Simulation summary

r2SCANh predicts that half-Heusler HfPdSn (F-43m) (at 0.5 GPa) has a theoretical Eg of 0.82 eV. DFT-LDA predicts that Pt8NiAg (P2/m) has a theoretical Eg of 0.00 eV. HISS gives AuCuGa2Te3Se (Cm) a theoretical Eg of 0.66 eV. HSE gives RbNaAuAs (Ama2) a theoretical Eg of 1.53 eV.